Simulation summary

compound & space group & case & method & mean nearest-neighbour (NN) spacing [Å] & height difference between the highest and lowest nuclei in the film [Å] & shortest nearest-neighbor distance [Å] \\
\hline
C$_3$Si(11$\bar{2}$0) surface & R3m & thickness t = 5.7 Å & PBE & 1.523 & 4.793 & 1.389 \\
zincblende CdSe(110) surface & - & thickness t = 6.6 Å & PBE & 2.634 & 4.703 & 2.615 \\